Computed values

| Compound | Symmetry | System | Theory | Remark | Result |
|---|---|---|---|---|---|
| ZrO$_2$ (polar orthorhombic, No. 29) doped with Mg and Nb on 3.12% and 6.25% of the cation sites respectively | - | fully relaxed at zero stress, one Zr$_{29}$Nb$_2$MgO$_{64}$ special quasirandom structure, uniform switching path that exchanges the polar and spacer layers | r2SCAN+rVV10 | this method missed its lab check; another path to the same state is lower; real films switch at far lower fields | forward intrinsic coercive field (maximum-slope estimate from the switching path) 13.3 MV/cm; intrinsic switching field from the maximum slope of the energy path, backward 14.0 MV/cm |
| the gas-phase dissociative electron attachment e⁻ + ScH(tBu)2 → Sc(tBu)2 + H⁻ | - | - | B2GP-PLYP-D3(BJ)//ωB97X-D3(BJ) | not checked against measurements | thermochemical threshold at 0 K 2.69 eV |
| Si(110):H (1 H per top Si) + 0.8 HCl/nm² | - | recoil ejection of SiCl from the surface, single trajectory, recoil energy 10.49 eV, whole SiCl group kicked along the outward surface normal, 3 Si–Si bonds to the surface, group's Si atom 2.59 Å below the topmost atom, 1.25 nm² cell, 0 K | r2SCAN molecular dynamics | - | maximum slab-atom displacement d$_{max}$ as the SiCl clears the surface 1.19 Å |
| N substituting for O at the (-111) twin boundary in monoclinic HfO2 | - | charge -1, one solute atom per 1.32 nm² | HSE | not checked against measurements; no finite-size charge correction; the two grains differ in potential | ΔE$_{seg}$ for the lowest-energy segregation site, bulk HfO$_2$ substitutional reference (negative = attractive) -0.17 eV |
| α-cristobalite SiO2(101) with 4.9 single silanols per nm² | - | band of the bend of OH bonded to Si (mixed with the Si-O stretch of OH bonded to Si; motion of the slab's own bonds; one mode per cell) at the reacting site before the step O-H* + Hf(MeCp)2Me(OMe) → O-Hf(MeCp)2(OMe)* + CH4, 1.6 nm² cell | r2SCAN+rVV10 | - | assigned motion's contribution to the vibrational band 61 % |
| acid hydrolysis reaction of SiF$_3$-OAl(OH)$_2$(H$_2$O) with H$_3$O⁺ (aqueous Si–O cleavage, Al silicate cluster model) | - | 3 additional explicit H₂O, etchant at 1 mol L⁻¹, associative reaction path | LC-ωPBE-D3(BJ)/SMD//B3LYP-D4 | this method missed its lab check; the change with temperature is unreliable; the metal has fewer neighbors than in many solids, so may react far more easily than its film; the metal may hold too few waters; forms with a further bridge, which can be much lower, were left out | log10 of the Eyring rate constant per bond (s⁻¹) at 80 °C and 1 M etchant 6.3; log10 of the Eyring rate constant per bond (s⁻¹) at 160 °C and 1 M etchant 6.9 |
| β-Si3N4(0001) with 6.0 NH2 and 6.0 NH per nm² | - | band of the symmetric N-H stretch of weakly hydrogen-bonded NH2 bonded to Hf and Si (one mode per cell) at the reacting site before the step N-Hf(NH2)(NEtMe)2* + NH3 → N-Hf(NH2)2(NEtMe)* + HNEtMe (earlier: Hf(NEtMe)4 binds at N-H and loses NEtMe as HNEtMe, then NH3 replaces the grafted group's NEtMe with NH2, releasing HNEtMe), 1.5 nm² cell | GGA-PBEsol | such values missed their lab check in r2SCAN+rVV10 | harmonic frequency 3362 1/cm |
| Ru(10$\bar{1}$0) with 1.1 Cl/nm² on the terrace | - | etch step *RuCl2 + *Cl → RuCl3(g) (the Ru is an adatom, and takes Cl from the terrace), 0.92 nm^2 surface supercell | rev-vdW-DF2//r2SCAN+rVV10 | not checked against measurements; its electronic state is in doubt; r2SCAN+rVV10's magnetism here may be an artefact | forward activation energy 0.47 eV; reverse reaction barrier with the products still adsorbed 0.04 eV |
| O interstitial defect near the Al$_2$SiO$_5$–GaN(0001) interface | - | 0.4 Å into the amorphous Al2SiO5 from interface 2, the N face, (000-1), of GaN against Al2SiO5, bonded to 1 H + 1 N at charge 0, bonded to 2 Al at charge -2, Fermi level at the VBM of GaN, against O2 molecules | HSE | one site in one model; the defect moves or rebonds away from this site; not checked against measurements | defect formation energy in charge state 0 0.28 eV |
| wurtzite ZnO | P63mc | P on O's site, net spin 1 μB at charge +2 and 0 μB at charge +1 | DD-r2SCAN + one-dimensional multiphonon theory with HSE06 coupling | one charge is never the lowest (negative U); from an extrapolated curve; depends on where the coupling is taken; such values missed their lab check badly, and real capture can be far faster | direct multiphonon hole capture cross-section at 300 K, charge state +1 1.3e-20 cm² |
| amorphous In-Ga oxide (In:Ga = 1:2) | - | O atom (bonded to 3 Ga at 1.89 to 1.93 Å), defect-free, quenched sample 4 | r2SCAN with semicore states | such values missed their lab check; a learned potential made the glass | ¹⁷O quadrupolar coupling constant C_Q 6.19 MHz |
| amorphous indium zinc oxide with an atomic In:Zn ratio of 1:5 | - | Zn atom (bonded to 4 O at 1.94 to 2.03 Å), pristine structure from quench run 5 | LAK on r2SCAN geometries | such values missed their lab check; a learned potential made the glass | zinc-67 quadrupolar coupling C_Q 10.6 MHz |